First-principles data

We ran AM05 on HfSnS4 (space group Imma) (-0.75% biaxial strain parallel to (010)) and found that its theoretical lowest direct bandgap is 0.217 eV.